Calculated properties

| Compound | Space group | System | measured | Theory | Remark | Surface energy [J/m²] |
|---|---|---|---|---|---|---|
| ScCo | Pm-3m | (110) surface, 6.5 Å film | - | PET-OMat-S+D3(BJ) (machine-learned potential) | - | 2.2 |
| MgB2C2 | Pnnm | (001) surface, 6.9 Å film | - | PBEsol+D3(BJ) | doubtful: it includes the strain energy of another functional's geometry | 3.1 |
| FePt4Pd4 | I4/mmm | (110) surface, 5.8 Å film | - | EAM (force field) | - | 1.7 |
| hexagonal Nb3Se4(0001) surface | No. 176 | 5.1 Å film | - | PET-OMat-S (machine-learned potential) | - | 0.9 |
| monoclinic Ta3NbV(010) surface | No. 12 | 4.5 Å film | - | GGA-PBEsol | - | 2.5 |
| cubic Pd (palladium) | No. 225 | (111) surface plane, 13.4 Å film | Pd (fcc, Fm-3m): mean surface energy = 2.1 J/m² | optB88-vdW | - | 1.7 |
| tetragonal BaNiRuGe2(100) surface | No. 119 | 8.1 Å film | - | GGA-PBEsol | - | 1.1 |
| Ni8N | Fm-3m | (111) surface, 12.3 Å film | - | MACE-MPA-0 (machine-learned potential) | - | 2.4 |
| Hf2NbCN2 | I4mm | (110) surface, 11.2 Å film | - | r²SCAN+D3(BJ)-ATM+SOC | doubtful: it includes the strain energy of another functional's geometry | 1.8 |
| tetragonal CuIn2AsSe2(100) surface | No. 119 | 6.3 Å film | - | LDA | doubtful: it includes the strain energy of another functional's geometry | 0.6 |
| orthorhombic Ir5Pt(100) surface | No. 65 | 3.8 Å film | - | HSEsol | doubtful: it includes the strain energy of another functional's geometry | 3.3 |
| tetragonal YRuSi(100) surface | No. 129 | 10.4 Å film | - | HISS | doubtful: it includes the strain energy of another functional's geometry | 2.0 |
| hexagonal ScSH(11-20) surface | No. 187 | 3.5 Å film | - | PET-OMAD-S (machine-learned potential) | - | 1.0 |
| monoclinic La3GaO(010) surface | No. 12 | 8.7 Å film | - | HISS | doubtful: it includes the strain energy of another functional's geometry | 0.8 |
| La2Pd4P3 | I-4m2 | (100) surface, 6.2 Å film | - | HSE | doubtful: it includes the strain energy of another functional's geometry | 1.4 |
| tetragonal NbRuCu(110) surface | No. 107 | 4.6 Å film | - | GGA-PBEsol | - | 2.2 |
| orthorhombic Ag5Cu4(010) surface | No. 42 | 5.9 Å film | - | r²SCAN | - | 1.1 |
| hexagonal ZrCoZn(10-10) surface | No. 189 | 17.6 Å film | - | MACE-MPA-0 (machine-learned potential) | - | 1.9 |
| orthorhombic LaPTe(010) surface | No. 62 | 6.0 Å film | - | HSE | doubtful: it includes the strain energy of another functional's geometry | 1.0 |
| monoclinic BaWN3(001) surface | No. 12 | 12.4 Å film | - | PET-OMat-S (machine-learned potential) | - | 1.0 |
| HfTiNi2Si2 | R3m | (11-20) surface, 7.9 Å film | - | MACE-MPA-0 (machine-learned potential) | - | 2.0 |
| triclinic Hf2Zr2C3(001) surface | No. 2 | 5.6 Å film | - | MS-B86bl | doubtful: it includes the strain energy of another functional's geometry | 2.0 |
| tetragonal Ba3In2O4S2(101) surface | No. 139 | 4.2 Å film | - | SevenNet-0 (machine-learned potential) | - | 0.6 |
| monoclinic ScBiS2(010) surface | No. 15 | 7.3 Å film | - | PET-OMat-S (machine-learned potential) | - | 0.4 |
| tetragonal Hf2CrIn(110) surface | No. 123 | 4.6 Å film | - | r²SCAN | doubtful: the cells may be in different spin or electronic states, so their differences needn't come from the stated change | 1.9 |
| hexagonal CsLuTe2(11-20) surface | No. 194 | 4.4 Å film | - | r²SCAN | - | 0.3 |
| SrSiO3 | Pna21 | (010) surface, 11.3 Å film | - | optB86b-vdW | doubtful: it includes the strain energy of another functional's geometry | 0.7 |
| monoclinic PbBiO2F(100) surface | No. 11 | 12.3 Å film | - | LDA | doubtful: it includes the strain energy of another functional's geometry | 0.4 |
| Ag2CdSiS3Se | Cm | (010) surface, 11.7 Å film | - | HSE | - | 0.4 |
| orthorhombic Hf2Au8Zn(001) surface | No. 71 | 12.7 Å film | - | r²SCAN | - | 1.4 |
| tetragonal MgY8S4(101) surface | No. 87 | 3.7 Å film | - | HSE | doubtful: it includes the strain energy of another functional's geometry | 1.2 |
| Ti4IrRh | P4/mmm | (101) surface, 11.6 Å film | - | r²SCAN+SOC | doubtful: it includes the strain energy of another functional's geometry | 2.5 |